Computed values

As-vacancy defect near the interface between HfO2 and GaAs(110), at 7.1 Å into GaAs off interface 1, the GaAs (110) upper face bordering HfO2, with bonds to 4 Ga by r²SCAN (remark: one site in one model; a metastable level in HSE06; the defect moves or rebonds away from this site; the same calculation in HSE06 missed its lab check) -> transition level above valence band of GaAs (-2/-3) 0.50 eV
an O vacancy with added 2 H near the interface of Al2O3 on Ga-terminated GaAs(001), 0.1 Å into the amorphous Al2O3 from interface 1, the upper cation-terminated (001) face of GaAs against Al2O3 by r²SCAN (remark: one site in one model; a metastable level in HSE06; the passivant doesn't stay bonded at the defect; includes a wider rearrangement of the stack; the same calculation in HSE06 missed its lab check) -> transition level above valence band of GaAs (+4/+3) 0.36 eV
an As vacancy near the interface of pseudomorphic Al0.25Ga0.75As on GaAs(001), 7.8 Å into the Al0.25Ga0.75As from interface 2, at a site bonded to 1 Al + 3 Ga by r²SCAN (remark: one site in one model; a metastable level in HSE06; not converged with the cell's size; the same calculation in HSE06 missed its lab check) -> transition level above valence band of GaAs (-1/-2) 0.85 eV, transition level above valence band of GaAs (-2/-3) 0.83 eV